When Ta6CN5 (No. 162) is calculated with LDA, the ΔE_f is -1.36 eV/atom.

We ran HSE on EuInAlGe2 (No. 156) and found that its ΔE_f is -0.39 eV/atom.

When CaAgZnAl2 (No. 44) is calculated with BEEF-vdW, the ΔE_f is -0.20 eV/atom.

When Tl2SrPb2Se4 (No. 12) is calculated with SevenNet-l3i5 (machine-learned potential) (remark: doubtful: it relaxed to a cell whose proportions differ from the given one's by over 8%), the ΔE_f is -0.75 eV/atom.